First-principles data

Task: estimate the r²SCAN result for an O atom (bonded to 2 In and 1 Zn; 2.98 Å from the defect) at an O vacancy holding one H (charge -1; as H on metal; the missing O was bonded to 3 In and 1 Zn; nearest metals Zn at 1.7 Å, In at 1.9 Å, In at 2.0 Å, In at 2.4 Å and Ga at 3.7 Å) in amorphous indium gallium zinc oxide with an atomic ratio of In:Ga:Zn = 2:1:1 (remark: such values missed their lab check; a learned potential made the glass; it may ionize in a larger cell; metals trap two of the electrons, and in HSE06 such forms are almost never as stable as charge +1).
Answer: electric quadrupole coupling constant C_Q of the O-17 nucleus 3.12 MHz and asymmetry η_Q of the quadrupole coupling tensor 0.65

Task: estimate the rev-vdW-DF2//r²SCAN+rVV10 result for the reaction Me* + H* → CH4 (ligand's removal by adsorbed hydrogen; following CH4 → Me* + H*) on Cu(111) clean surface (0.88 nm² surface cell) (remark: not checked against measurements).
Answer: ΔE‡ 0.78 eV and reverse barrier from the adsorbed products 1.54 eV

Task: estimate the r²SCAN+rVV10 result for layered hexagonal (held flat) ZnO with Be on 8.33% of the cation sites (clamped to the wurtzite phase's (0001) plane at +2% biaxial strain, one quasi-random Zn44Be4O48 cell).
Answer: effective CN of Zn 3.6, d_mean(Zn), bond length 1.932 Å, effective CN of Be 3.0, d_mean(Be), bond length 1.575 Å, effective CN of O 3.1 and d_mean(O), bond length 1.858 Å

Task: estimate the HSE result for a Na substitutional on In (NaIn) in cubic ordered In0.25Al0.75P [P-43m, no. 215] (atomically ordered alloy).
Answer: closest sodium–phosphorus distance, charge state -2 2.59 Å and off-centre displacement of the Na atom at charge -2 0.01 Å

Task: estimate the r²SCAN+rVV10 result for one Cl2 molecule in amorphous carbon-doped silicon oxide (SiCOH) with a methyl/Si molar ratio of unity (represented by Si22C22O33H66) (transition-state structure in one cell's limiting constriction, whose centre lies 1.33 Å from the nearest atom of the undistorted network, shortest contact 2.53 Å from guest Cl to host H) (remark: the glass is a bond-switching model; for the intact gas, which may also react with the glass; a lower path may be missing).
Answer: atoms-in-molecules (AIM) net molecular charge -0.03 e, bond distance within the molecule 1.985 Å, maximum atomic displacement of the glass 1.64 Å and deformation energy of the glass 0.68 eV

Q: What does HISS give for the Sc-vacancy pair (ScSi–VSi) in 4H-CSi [P6_3mc, no. 186] (Si_h–Si_k site pair, M(q = -2) = 3 μ_B, M(q = -3) = 2 μ_B) (remark: the same atoms are lower as another defect; the spin is unsure; the pair isn't bound at some charges; such values missed their lab check)?
A: The vertical optical emission energy, conduction band to defect, charge -2 before capture is 0.20 eV, the vertical defect-to-conduction-band transition energy, initial charge -3 is 1.16 eV, the vertical emission energy for recombination of a valence band hole with the defect in charge state -3 is 2.52 eV and the E_abs for hole photoemission to the valence band from q = -2 (vertical) is 3.48 eV.

Q: What does r²SCAN+rVV10 give for the etch step (*Ge)(*Si)(*SiH)GeH + HCl(g) → (*Ge)(*SiH)GeHCl + *SiH (HCl breaking the Ge-Si back bond) on Si0.5Ge0.5(100)-(2×1), with one H on each dimer atom (at the Ge that starts bonded to H at 1.54, Si at 2.40, Si at 2.46 and Ge at 2.44 Å, whose 2.40 Å bond breaks, 1.22 nm² cell) (remark: not checked against measurements; one random arrangement of the alloy)?
A: The E_ads of the reactant (negative if bound) is -0.17 eV and the ΔE (separated reactants → product) is 0.02 eV.

Q: What does HISS + transition-state theory with r²SCAN prefactors give for interstitial H in amorphous In-Ga-Zn oxide (In:Ga:Zn = 1:4:1) (174-atom sample no. 6) (remark: a learned potential made the glass; the activation energy is too high, to judge by measurements)?
A: The log₁₀(D / cm² s⁻¹) in charge state +1 at 100 °C is -19.7, the log₁₀(D / cm² s⁻¹) in charge state +1 at 200 °C is -15.8, the log₁₀(D / cm² s⁻¹) in charge state +1 at 300 °C is -13.3 and the log₁₀(D / cm² s⁻¹) in charge state +1 at 400 °C is -11.5.

Task: estimate the rev-vdW-DF2 result for the band of the rock of CH3 bonded to Si (mixed with the wag of NH2 bonded to Si; the 4th highest in wavenumber of 4 such; one mode per cell) at the reacting site after the step N-H* + SiMe3(NMe2) → N-SiMe3* + HNMe2 on amorphous Si3N4 slab bearing 4.3 NH2 and 4.3 NH per square nanometer of surface (cell area 1.2 nm²) (remark: such values missed their lab check in r2SCAN+rVV10; one small patch, and a learned potential made the glass; the product may have lower forms).
Answer: band position (harmonic approximation) 654 1/cm

Task: estimate the ωB97M-V//r²SCAN+rVV10 result for the etch step *PH2 + *PH → *P + PH3(g) (PH3 forming from PH2 and a neighbouring PH; once the site has reacted with 3 HCl) on InP(110) at zero adsorbate coverage (1.47 nm² surface cell) (remark: not checked against measurements; a better way to the gas may need less; a higher saddle may lie on the way; the initial surface may have a lower form; the reference surface relaxed to a lower form; the saddle covers only a later part of the step).
Answer: largest cumulative energy rise from any state to a later one on the reaction and desorption pathway 1.52 eV

Q: What does r²SCAN give for the Be-Sc pair (BeGa–ScGa) in gallium nitride (GaN) (charge 0, Cs symmetry, local vibrational mode: the 5th highest of 5, in a phonon gap) (remark: its lab check passed, but had no case like this)?
A: The harmonic wavenumber ν̃ is 449 1/cm and the harmonic frequency ω with nitrogen-15 substituted for one nitrogen-14 atom at a distance of 1.67 Å from the defect's beryllium is 445 1/cm.

Q: What does rev-vdW-DF2 give for cyclo[CCHCHCHCH] adsorbed on Si-terminated PtSi(011) (axes b < a < c) precovered with 15.8 Si per nm² (surface cell area 1.58 nm²) (remark: the surface itself rearranges; the search may have missed a lower arrangement of the layer)?
A: The adsorbate net charge from Bader charge analysis is -1.29 e, the adsorption-induced work function shift Δφ is -0.27 eV and the highest harmonic vibrational frequency of the adsorbate is 3134 1/cm.

Q: What does HSE give for a Hf atom (bonded to 6 O at 2.01 to 2.41 Å; 3.6 Å from the defect's centre; 5.6 Å into the amorphous HfO2 from the interface) at an O vacancy (charge +2; 6.6 Å into the amorphous HfO2 from the interface) in a stack of HfO2/Si(001) stack (remark: one small model of the interface)?
A: The IAO partial charge on Hf in the ground state is 1.55 e.

Task: estimate the HSE06 on r²SCAN geometries result for an O atom (bonded to 1 Ga and 3 Zn; 3.51 Å from the defect) at interstitial H (charge +1; as a hydroxyl; nearest metals Ga at 2.4 Å, Zn at 2.5 Å, Ga at 2.6 Å, Ga at 3.0 Å and Ga at 3.1 Å) in non-crystalline Ga-Zn oxide of metal composition Ga:Zn = 2:1 (remark: such values missed their lab check; a learned potential made the glass; the sign means little, as η is near 1).
Answer: electric quadrupole coupling constant C_Q of the O-17 nucleus 2.95 MHz

Task: estimate the LAK on r²SCAN geometries result for a Ga atom (neighbours O at 1.82, 1.88 and 1.94 Å; H at 1.55 Å; nearest metal In at 2.75 Å; 1.55 Å from the defect) at interstitial H (charge -1; as H on metal; nearest metals Ga at 1.6 Å, In at 2.3 Å, In at 3.0 Å, Ga at 3.4 Å and In at 3.5 Å) in non-crystalline In-Ga oxide of metal composition In:Ga = 3:1 (remark: such values missed their lab check; a learned potential made the glass; usually not the lowest form at this charge; includes a lasting rearrangement of the glass).
Answer: NQCC C_Q for Ga-71 -25.7 MHz and asymmetry η_Q of the quadrupole coupling tensor 0.53

Q: What does DD-PBE0 on HSE06 geometries give for Al on Si's site next to Zr on Si's site in alpha-quartz SiO2 [P3221] (charge 0, spin 1/2, about C1 symmetry, nucleus: O with 1 Al at 1.80 Å and 1 Zr at 2.03 Å, with the most spin) (remark: HSE06, which gave the structure, may spread the hole too far)?
A: The ¹⁷O isotropic hyperfine coupling constant is -55.6 MHz, the anisotropic ¹⁷O hyperfine coupling constant b (A∥ = a + 2b) is -122 MHz, the C_Q(¹⁷O) is -14.7 MHz and the atomic spin population (Voronoi partitioning) is 0.828 electrons.